First-principles data

harmonic transition-state theory on r2SCAN+rVV10//rev-vdW-DF2 predicts that the reaction MoH2Cp2* → MoH2(cyclo[CCHCHCHCH])(Cp)* + H* on Mo(110) precovered with 6.8 O per nm² (1.75 nm² cell) (remark: the same calculation in rev-vdW-DF2 missed its lab check on clean surfaces' barriers; an adsorbate's ring lies on the surface, and has nearly left its metal; may be too fast, as any rise to the separated fragments isn't counted) has a log₁₀ of the forward rate constant kf (s⁻¹) at 200 °C of 0.8, a log₁₀ of the forward rate constant kf (s⁻¹) at 300 °C of 3.0 and a log₁₀ of the forward rate constant kf (s⁻¹) at 400 °C of 4.5.

harmonic transition-state theory on optB88-vdW//rev-vdW-DF2 predicts that the reaction CH3CH(CH3)OH* → CH3CH(CH2)OH* + H* on Ru(0001) precovered with 0.6 p-cymene per nm² (1.59 nm² cell, cymene: p-cymene) (remark: the same calculation in rev-vdW-DF2 missed its lab check on clean surfaces' barriers; may be too fast, as any rise to the separated fragments isn't counted) has a log₁₀ of the forward rate constant kf (s⁻¹) at 200 °C of 5.0, a log₁₀ of the forward rate constant kf (s⁻¹) at 300 °C of 6.3 and a log₁₀ of the forward rate constant kf (s⁻¹) at 400 °C of 7.2.

harmonic transition-state theory on rev-vdW-DF2 predicts that the reaction Ir(EtCp)(cod)* + H* → Ir(cod)* + EtCpH* on Ir(211) precovered with 5.5 H per nm² (1.82 nm² cell, EtCpH: 1-ethylcyclopentadiene, cod: 1,5-cyclooctadiene) (remark: this method missed its lab check on clean surfaces' barriers; an adsorbate's ring lies on the surface, and has nearly left its metal; the barrier may be far too high, as the path may not begin at the reactant's lowest pose; the barrier may be too low, as DFT didn't follow the whole path; only an estimate, as no saddle converged; may be too fast, as any rise to the separated fragments isn't counted) has a base-10 logarithm of the per-site forward rate constant in s⁻¹ at 200 °C and unit coverages of -12.5, a base-10 logarithm of the per-site forward rate constant in s⁻¹ at 300 °C and unit coverages of -7.5 and a base-10 logarithm of the per-site forward rate constant in s⁻¹ at 400 °C and unit coverages of -4.0.

harmonic transition-state theory on optB88-vdW//rev-vdW-DF2 predicts that the reaction Al(CH3)2(Cp)* → Al(CH3)(Cp)* + CH3* on Al-terminated RuAl(100) (remark: the same calculation in rev-vdW-DF2 missed its lab check on barriers; an adsorbate's ring lies on the surface, and has nearly left its metal) has a log₁₀ of the forward rate constant kf (s⁻¹) at 200 °C of 4.9, a log₁₀ of the forward rate constant kf (s⁻¹) at 300 °C of 6.3 and a log₁₀ of the forward rate constant kf (s⁻¹) at 400 °C of 7.3.

harmonic transition-state theory on optB88-vdW//rev-vdW-DF2 gives the reaction Al(iPr-amd)(C2H5)2* → Al(iPr-amd)(C2H5)* + C2H5* on Al-terminated Ni2Al3(10-11) (iPr-amd: N,N'-diisopropylacetamidinate) (remark: the same calculation in rev-vdW-DF2 missed its lab check on barriers) a log₁₀ of the forward rate constant kf (s⁻¹) at 200 °C of 2.5, a log₁₀ of the forward rate constant kf (s⁻¹) at 300 °C of 4.4, a log₁₀ of the forward rate constant kf (s⁻¹) at 400 °C of 5.7, a log10 of the reverse rate coefficient in s⁻¹ per surface site at 300 °C, for unit coverages of the reacting species of -5.0 and a log10 of the probability of reaction per surface impingement from the gas at 300 °C of -1.6.

harmonic transition-state theory on RPBE//rev-vdW-DF2 gives SiH3Cl* → SiH2Cl* + H* on CoSi2(111), Si-terminated, 3.4 acac nm⁻² precoverage (1.49 nm² cell, acac: acetylacetonate) (remark: the layer has a lower arrangement that the search missed; a lower path, on which other bonds change too, may exist; a lower path may have been missed; DFT didn't follow the whole path; the reactant is unbound in this method, so this means little) a log₁₀ of the forward rate constant kf (s⁻¹) at 200 °C of -9.6, a log₁₀ of the forward rate constant kf (s⁻¹) at 300 °C of -6.0 and a log₁₀ of the forward rate constant kf (s⁻¹) at 400 °C of -3.5.

harmonic transition-state theory on r2SCAN+rVV10//rev-vdW-DF2 predicts that cyclo[C(CH3)CH2CH2CH2CH2]* + * → cyclo[C(CH3)CH2CH2CH2CH]* + H* over Rh(100) (remark: the same calculation in rev-vdW-DF2 missed its lab check on barriers) has a log₁₀ of the forward rate constant kf (s⁻¹) at 200 °C of 12.6, a log₁₀ of the forward rate constant kf (s⁻¹) at 300 °C of 12.6, a log₁₀ of the forward rate constant kf (s⁻¹) at 400 °C of 12.7 and a log10 of the reverse rate coefficient in s⁻¹ per surface site at 300 °C, for unit coverages of the reacting species of 5.9.

harmonic transition-state theory on rev-vdW-DF2 gives the reaction Cu(P(CH3)3)(Cp)* → Cu(P(CH3)3)* + (Cp)* on Al-terminated θ-CuAl2(001) precovered with 15.9 Al per nm² (1.83 nm² cell) (remark: this method missed its lab check on clean surfaces' barriers; an adsorbed state may be short-lived; the saddle has no imaginary mode on a rigid slab; the saddle is mainly another motion than the bond's breaking; may be too fast, as any rise to the separated fragments isn't counted) a log₁₀ of the forward rate constant kf (s⁻¹) at 200 °C of 10.4, a log₁₀ of the forward rate constant kf (s⁻¹) at 300 °C of 10.8 and a log₁₀ of the forward rate constant kf (s⁻¹) at 400 °C of 11.0.

harmonic transition-state theory on r2SCAN+rVV10//rev-vdW-DF2 predicts that *H2O → *OH + *H on NiAl(100) (Al-terminated) (remark: the same calculation in rev-vdW-DF2 missed its lab check on barriers) has a log₁₀ of the forward rate constant kf (s⁻¹) at 200 °C of 10.2, a log₁₀ of the forward rate constant kf (s⁻¹) at 300 °C of 10.6, a log₁₀ of the forward rate constant kf (s⁻¹) at 400 °C of 10.9, a log10 of the reverse rate coefficient in s⁻¹ per surface site at 300 °C, for unit coverages of the reacting species of -3.6 and a log10 of the probability of reaction per surface impingement from the gas at 300 °C of 0.0.

harmonic transition-state theory on RPBE//rev-vdW-DF2 predicts that the reaction Hf(CH3O)(MeCp)2(CH3)(NH2)* + H* → Hf(CH3O)(MeCp)2(NH2)* + CH4* on Hf/N-terminated HfN(100) (remark: a lower path, on which other bonds change too, may exist; further bonds break past the saddle) has a base-10 logarithm of the per-site forward rate constant in s⁻¹ at 200 °C and unit coverages of -5.1, a base-10 logarithm of the per-site forward rate constant in s⁻¹ at 300 °C and unit coverages of -2.0, a base-10 logarithm of the per-site forward rate constant in s⁻¹ at 400 °C and unit coverages of 0.3 and a log10 of the reverse rate coefficient in s⁻¹ per surface site at 300 °C, for unit coverages of the reacting species of -7.1.

harmonic transition-state theory on rev-vdW-DF2 predicts that SiCl3* → SiCl2* + Cl* on a RuSi(110) slab (CsCl type, Ru/Si-terminated) with a preadsorbed Si coverage of 14.4 nm⁻² (0.97 nm² cell) (remark: this method missed its lab check on clean surfaces' barriers) has a log₁₀ of the forward rate constant kf (s⁻¹) at 200 °C of 6.2, a log₁₀ of the forward rate constant kf (s⁻¹) at 300 °C of 7.3 and a log₁₀ of the forward rate constant kf (s⁻¹) at 400 °C of 8.1.